Calculated properties

When the reaction 1/2 Br2(g) → Br(surface) on Br-covered Ir(111) at a coverage of 3.9 Br atoms/nm², starting from the clean surface (0.76 nm² slab cell) is calculated with r2SCAN+rVV10 (remark: this method missed its lab check), the average reaction energy from zero to this coverage is -2.02 eV and the mean ΔE_rxn from 1.3 nm⁻² up to this coverage is -1.98 eV.